Formula & Method & Result \\
\hline
stepped Ru(10$\bar{1}$5) with one Ru atom at a depth of 3.9 Å replaced by Ti & rev-vdW-DF2 & signed vertical distance of Ti above the clean slab's top atoms -3.85 Å; Ti displacement from the ideal lattice site 0.04 Å; minimum Ti–Ru interatomic distance 2.65 Å; Bader effective charge of Ti 1.29 e; maximal displacement magnitude among host atoms 0.05 Å \\
(112) slab of tetragonal WSi$_{2}$ with one Ti atom substituted at the W site 3.1 Å below its Si-terminated surface & rev-vdW-DF2 & signed vertical distance of Ti above the clean slab's top atoms -3.07 Å; Ti displacement from the ideal lattice site 0.07 Å; minimum Ti–Si interatomic distance 2.62 Å; minimum Ti–W interatomic distance 3.14 Å; Bader effective charge of Ti 1.10 e; maximal displacement magnitude among host atoms 0.37 Å \\